Compound	Symmetry	Case	Functional	Remark	Result
Pt<sub>4</sub>Pd<sub>5</sub>Zn<sub>4</sub>(110)	I4/m	t<sub>film</sub> = 20.5 Å	HSE	-	near-Fermi-level density of states (DOS, window half-width ≈ 0.2 eV) 0.368 states/eV per atom
LaNi<sub>2</sub>GeSb(110)	P4/nmm	t<sub>film</sub> = 6.4 Å	GGA-PBEsol	-	near-Fermi-level density of states (DOS, window half-width ≈ 0.2 eV) 0.867 states/eV per atom
TmAu<sub>2</sub>(001)	I4/mmm	t<sub>film</sub> = 4.5 Å	PBEsol+SOC	-	near-Fermi-level density of states (DOS, window half-width ≈ 0.2 eV) 3.136 states/eV per atom; largest local spin magnetic moment μ<sub>spin</sub> 1.154 μ_B; largest magnitude of the atomic orbital moment μ<sub>L</sub> 2.169 μ_B
SrPdSb	-	slab cut parallel to the (11-20) plane, thickness t ≈ 9 Å (ordered-cell indices), Bi substitution at the outermost Sb sites	LDA	doubtful	near-Fermi-level density of states (DOS, window half-width ≈ 0.2 eV) 0.695 states/eV per atom
SrLaGe4	I-4m2	(100) surface, 4.5 Å film	GGA-PBEsol	-	near-Fermi-level density of states (DOS, window half-width ≈ 0.2 eV) 0.656 states/eV per atom
Pd<sub>2</sub>AgGa(110)	P4/mmm	t<sub>film</sub> = 6.2 Å	r²SCAN	doubtful	near-Fermi-level density of states (DOS, window half-width ≈ 0.2 eV) 0.266 states/eV per atom
AgSn<sub>4</sub>	P4/nbm	-	SOGGA	doubtful	near-Fermi-level density of states (DOS, window half-width ≈ 0.2 eV) 0.408 states/eV per atom
LuCd	-	(110) film, about 13 Å thick, with Hg for the outermost Cd	r²SCAN	-	near-Fermi-level density of states (DOS, window half-width ≈ 0.2 eV) 0.622 states/eV per atom
Nb<sub>2</sub>Ru(001)	I4/mmm	t<sub>film</sub> = 19.1 Å	HSE	-	near-Fermi-level density of states (DOS, window half-width ≈ 0.2 eV) 0.929 states/eV per atom
In<sub>8</sub>Al(100)	I4/mmm	t<sub>film</sub> = 20.3 Å	HISS	-	near-Fermi-level density of states (DOS, window half-width ≈ 0.2 eV) 0.402 states/eV per atom
Mg3PdAl3Ge2	P-62m	(10-10) surface, 11.7 Å film	GGA-PBEsol	-	near-Fermi-level density of states (DOS, window half-width ≈ 0.2 eV) 0.309 states/eV per atom
LaNi<sub>4</sub>Zn<sub>2</sub>	I4/mmm	-	HSE	-	near-Fermi-level density of states (DOS, window half-width ≈ 0.2 eV) 0.410 states/eV per atom
Fe<sub>2</sub>IrAl<sub>3</sub>	P4/mmm	-	GGA-PBEsol	-	near-Fermi-level density of states (DOS, window half-width ≈ 0.2 eV) 0.682 states/eV per atom; electron spin polarization in an energy window around E<sub>F</sub> -63.76 %; isotropic shear modulus μ (Hill approximation) 126.1 GPa; VRH-averaged elastic modulus E 314.7 GPa; elastic stiffness constant C<sub>11</sub> 341.6 GPa; elastic stiffness constant C<sub>12</sub> 136.1 GPa
Ti<sub>6</sub>In<sub>2</sub>O(10-10)	P-3m1	t<sub>film</sub> = 20.3 Å	r²SCAN	-	near-Fermi-level density of states (DOS, window half-width ≈ 0.2 eV) 1.037 states/eV per atom
Ca<sub>4</sub>Zn<sub>3</sub>In(100)	I4/mmm	t<sub>film</sub> = 13.0 Å	r²SCAN	-	near-Fermi-level density of states (DOS, window half-width ≈ 0.2 eV) 0.649 states/eV per atom
BaHg<sub>2</sub>(110)	Imma	t<sub>film</sub> = 8.6 Å	WC	-	near-Fermi-level density of states (DOS, window half-width ≈ 0.2 eV) 0.735 states/eV per atom
V<sub>2</sub>Pt<sub>3</sub>	I4/mmm	-	r2SCAN+SOC	-	near-Fermi-level density of states (DOS, window half-width ≈ 0.2 eV) 0.671 states/eV per atom
RhPt<sub>4</sub>Al<sub>5</sub>(110)	P4/m	t<sub>film</sub> = 14.3 Å	HSE	-	near-Fermi-level density of states (DOS, window half-width ≈ 0.2 eV) 0.340 states/eV per atom
BaIr<sub>2</sub>Sn<sub>2</sub>(010)	Fddd	t<sub>film</sub> = 8.6 Å	GGA-PBEsol	-	near-Fermi-level density of states (DOS, window half-width ≈ 0.2 eV) 0.772 states/eV per atom
SrMgZn	P-6m2	(11-20) surface, 12.0 Å film	r²SCAN	doubtful	near-Fermi-level density of states (DOS, window half-width ≈ 0.2 eV) 0.653 states/eV per atom
LaBi<sub>3</sub>	-	slab cut parallel to the (100) plane, thickness ≈ 9 Å, indexed as {110} in the underlying tetragonal cell, Pb substituted for the outermost Bi	HSE	doubtful	near-Fermi-level density of states (DOS, window half-width ≈ 0.2 eV) 0.528 states/eV per atom
BaCu2GaS4	I-42m	(100) surface, 9.5 Å film	GGA-PBEsol	doubtful: the cell's symmetry or starting geometry may have kept it from a lower structure	near-Fermi-level density of states (DOS, window half-width ≈ 0.2 eV) 0.632 states/eV per atom
Y<sub>4</sub>ScS<sub>4</sub>	I4/m	-	r2SCAN+SOC	-	near-Fermi-level density of states (DOS, window half-width ≈ 0.2 eV) 0.617 states/eV per atom
Nb<sub>3</sub>W<sub>2</sub>Mo(110)	P4mm	t<sub>film</sub> = 9.0 Å	r²SCAN	-	near-Fermi-level density of states (DOS, window half-width ≈ 0.2 eV) 0.828 states/eV per atom